{"formula": "SrTl2AsP", "sg": "P1", "xc": "DFT-LDA", "remark": "doubtful: it includes the strain energy of another functional's geometry", "energy relative to the composition-weighted average of SrTl2As2 and SrTl2P2 in their R-3m forms [meV atom⁻¹]": 1.646}